First-principles data

Task: estimate the PBEsol on HSE06 geometries result for a vacancy–niobium defect pair (Vac$_{O}$–Nb$_{Hf}$) in m-HfO$_{2}$ (charge 0, spin 1/2, on the O site with 4 Hf at a mean 2.20 Å, about C1 symmetry, nucleus: Nb with 6 O at 2.04 to 2.24 Å, part of the defect and with the most spin).
Answer: net spin on the atom (in its Voronoi cell) 0.671 electrons

Q: What does r²SCAN on HSE06 geometries give for the complex formed by vanadium substituting for silicon and silicon on the carbon site in 4H-SiC (4H polytype, charge +2, spin 1/2, on the hexagonal site of C and the hexagonal site of Si, about Cs symmetry, nucleus: Si with 3 C at 1.77 to 1.92 Å and 1 V at 2.17 Å, 2.17 Å from the atom with the most spin, mean of 3 alike)?
A: The net spin on the atom (in its Voronoi cell) is -0.001 electrons.

Task: estimate the r²SCAN on HSE06 geometries result for Al on Zr's site next to W on Hf's site in HfZrO4 (Pc) (polar orthorhombic phase, Hf and Zr in alternate (001) planes, charge -2, spin 3/2, about C1 symmetry, nucleus: Zr with 7 O at 2.05 to 2.24 Å, 3.42 Å from the atom with the most spin).
Answer: net spin on the atom (in its Voronoi cell) 0.011 electrons

Task: estimate the HSE06 result for a manganese–aluminum defect pair (Mn$_{Ga}$–Al$_{Ga}$) in wurtzite GaN (P6$_{3}$mc, No. 186) (charge -1, spin 5/2, about C1 symmetry, nucleus: Mn with 4 N at 2.07 to 2.08 Å, part of the defect and with the most spin).
Answer: net spin on the atom (in its Voronoi cell) 4.567 electrons, net s spin on the atom (in its PAW sphere) 0.028 electrons, net p spin on the atom (in its PAW sphere) 0.071 electrons and net d spin on the atom (in its PAW sphere) 4.303 electrons

Q: What does DD-PBE0 on HSE06 geometries give for a lithium–gold defect pair (Li$_{i}$–Au$_{Si}$) in c-Si (charge 0, spin 1, about C3v symmetry, nucleus: Si with 4 Si at 2.36 Å, 5.95 Å from the atom with the most spin, mean of 6 alike) (remark: the ground state is unsure)?
A: The net spin on the atom (in its Voronoi cell) is 0.033 electrons.